Computed values

Compound & Functional & Energy difference ΔE with respect to the starting configuration [eV] \\
\hline
Si: silicon with 3 Si removed, in charge state −2, structure e8e39d & r²SCAN & -1.46 \\